First-principles data

Mg2CdHgTe4 (I-4), neutral Te interstitial, 32-atom cell, from the pure elements / r²SCAN+rVV10 (remark: doubtful: it includes the strain energy of another functional's geometry) / defect formation enthalpy ΔHf: 1.61 eV